Calculated properties

| compound | symmetry | system | functional | magnetic moment per atom [μB per atom] |
|---|---|---|---|---|
| RbLi₂CrO₄ | I-42m | AFM, alternating (101) planes | PBEsol | 0.0 |